Calculated properties

formula; space group; case; functional; average distance between the defect B and its 3 neighbouring O atoms in a supercell of 78 lattice sites sampled at a single k-point [Å]; average distance between the defect Al and its 4 neighbouring O atoms in a supercell of 78 lattice sites sampled at a single k-point [Å]
MgO; Fm-3m; Al on Mg's site next to B on Mg's site, charge +2, Cs symmetry; RPBE at r2SCAN's lattice; 1.417; 1.955